DFT results

Crystal; Case; Method; Remark; Result
(011) twin boundary of MnP-structure NiSi doped with N on an interstitial site; Γ = 1/0.66 atoms/nm²; RPBE; not checked against measurements; segregation energy from an interstitial site in bulk NiSi (negative if bound) (most stable site) -0.42 eV
isolated Au(ads) on biaxially strained Cu(111) (ε = −3%, compressive); -; r2SCAN+rVV10; -; "distance to the nearest Cu atom (at the easiest hop's saddle) 2.45 Å; height above the clean surface's outermost atom (at the easiest hop's saddle) 2.00 Å; Bader charge (at the easiest hop's saddle) -0.28 e; magnitude of its Hirshfeld spin moment (at the easiest hop's saddle) 0.00 μB"